First-principles data

- CaRh4As3 [P4/mmm]: r2SCAN resistivity times mean free path along worst axis 28.4 ×10⁻¹⁶ Ω m²
- Zr5NiPb3 [P63/mcm]: r2SCAN states at the Fermi level per eV per atom of its element (Zr 4d) 1.18, states at the Fermi level per eV per atom of its element (Ni 3d) 0.71, states at the Fermi level per eV per atom of its element (Pb 6s) 0.012, states at the Fermi level per eV per atom of its element (Pb 6p) 0.16
- Ca2YZrAs4 [P2/m]: r2SCAN energy of formation -1.42 eV/atom
- Ba3IrO6 [Fm-3m]: r2SCAN mean electron mass 1.00 m_e